Q: What does the filling of voids (a learned potential's choice of filling) give for Ti3VO6 (No. 148) (element: H)?
A: The incorporated H content x (atoms/f.u.) is 3.